Q: What does RPBE ΔSCF on r²SCAN+rVV10 geometries give for a surface Ag atom (bonded to 9 Ag, and to N of the adsorbate; level with the adsorbate-free surface's top heavy atom; one of 2 alike) beside the adsorbed product of the step N2H4 → NHNH2* + H* (N2H4 dissociates at a bond to H) on clean (111) surface of silver (0.87 nm⁻² coverage) (remark: the product may have lower forms)?
A: The Ag 3d5/2 binding energy (referenced to the Fermi level, calibrated to one measured line) is 368.07 eV and the ΔBE(Ag 3d5/2) vs. the substrate peak is -0.24 eV.